DFT results

According to r2SCAN, Sc2Ni2Pb in Immm has a ΔHf of -0.44 eV per atom.

According to HSE06, Zr4PdAg in Cmmm has a ΔHf of -0.33 eV per atom.

According to rVV10, monoclinic ZrHf₂S₂Se₄ in No. 12 has a ΔHf of -1.43 eV per atom.

According to PET-OMat-S (machine-learned potential), cubic InCuNiZr in No. 216 has a ΔHf of -0.35 eV per atom.

According to HSE06, tetragonal ZnNiIrTa in No. 119 has a ΔHf of -0.51 eV per atom.

At the HSE06 level, tetragonal AuLaAs in No. 109 shows a ΔHf of -1.11 eV per atom.

At the LDA level, vacancy-ordered double perovskite RuCs₂Br₆ (remark: doubtful: it includes the strain energy of another functional's geometry) shows a ΔHf of -1.30 eV per atom.

At the SOGGA11 level, Li2SrSiO4 in I-42m shows a ΔHf of -2.35 eV per atom.